{"formula": "CsNa3Li12Si4O16", "sg": "I4/m, tetragonal", "xc": "DD-r²SCANH with spin-orbit coupling", "E_g^dir − E_g (DD-r2SCANH) [eV]": 0.09}
{"formula": "YAuSn", "sg": "P63mc, hexagonal", "xc": "r²SCAN+rVV10", "elastic shear modulus [GPa]": 50, "Young's modulus of elasticity [GPa]": 126}
{"formula": "ErCrF6", "sg": "Fm-3m, cubic", "xc": "r²SCAN+U", "remark": "4f moments left out", "maximum on-site magnetic moment [μB]": 2.41, "volume magnetization μ_0M [T]": 0.00, "lowest energy among non-FM spin configurations, referenced to FM [meV per magnetic atom]": -1}
{"formula": "Al2GeS", "sg": "I-42d", "case": "(110) surface, sites: 1", "xc": "RPA, on RPBE's structures", "hydrogen adsorption energy in the random phase approximation [eV]": -0.07}